Calculated properties

HSE06 predicts that polar orthorhombic (Pca21) ZrO2 with Sr on 3.12% of the cation sites and W on 3.12% of the cation sites (stress-free, one quasi-random Zr30SrWO64 cell) has a tr(ε^S)/3 (static, relative) of 27.0, a low-frequency dielectric constant along [100], the long axis, at constant strain of 21.8, a static dielectric constant along b at fixed strain of 29.1 and an ε33^S (static, polar axis c) of 29.9.
PBEsol gives charge-compensated La/Si co-doped polar orthorhombic Hf0.5Zr0.5O2 (Pca2_1) with La on 12.5% and Si on 6.25% of cation sites and vacancies on 3.12% of O sites (relaxed lattice parameters and positions (zero stress), one Hf13Zr13La4Si2O62 SQS, no configurational averaging) a tr(ε^S)/3 (static, relative) of 27.0, a low-frequency dielectric constant along [100], the long axis, at constant strain of 26.5, a static dielectric constant along b at fixed strain of 25.5 and an ε33^S (static, polar axis c) of 28.8.
LDA predicts that polar orthorhombic (Pca21) HfO2 with Ce on 12.5% of the cation sites, with the dopants filling adjacent cation planes in turn, normal to the polar phase's a axis (stress-free, Hf28Ce4O64 cell) has a tr(ε^S)/3 (static, relative) of 23.7, a low-frequency dielectric constant along [100], the long axis, at constant strain of 20.8, a static dielectric constant along b at fixed strain of 25.6 and an ε33^S (static, polar axis c) of 24.7.
PBEsol predicts that m-HfO2 (P21/c) (coherent with the (101) plane of the polar phase at -3% biaxial strain, in its own most stable orientation) (remark: not checked against measurements; the monoclinic phase is strongly distorted) has a tr(ε^S)/3 (static, relative) of 24.3, a static permittivity normal to the film (at fixed strain, with its long axis at about 45° to the film's normal, its twofold axis in the film's plane and the normal within its acute angle) of 20.1, a mean optical dielectric constant of 4.95, an ε_min^S (static, smallest principal value) of 16.4, a middle principal static relative permittivity at fixed strain of 21.0 and a largest principal low-frequency dielectric constant, clamped (fixed strain) of 35.5.